Simulation summary

formula & space group & system & method & result \\
\hline
SrAuSi & P6$_{3}$/mmc, hexagonal & - & r²SCAN & lattice constant a 4.272 Å; cell parameter along the c axis 9.325 Å \\
wurtzite cadmium telluride & P6$_{3}$mc, hexagonal & Cd-site Be, 1 in 18 & r²SCAN & lattice constant a 4.597 Å; cell parameter along the c axis 7.547 Å; avg. dopant–NN distance (4 neighbors) 2.516 Å; atomic volume change ΔΩ/Ω$_{0}$ -2.377 % \\
Mn$_{8}$BeSn$_{15}$ & Imm2, orthorhombic & - & PBEsol & lattice constant a 9.124 Å; cell length b 10.59 Å; cell parameter along the c axis 9.146 Å \\
cubic barium disilicide & - & Ba-site Ca, 1 in 16 & r²SCAN & lattice constant a 6.715 Å; avg. dopant–NN distance (8 neighbors) 3.315 Å; atomic volume change ΔΩ/Ω$_{0}$ -0.993 % \\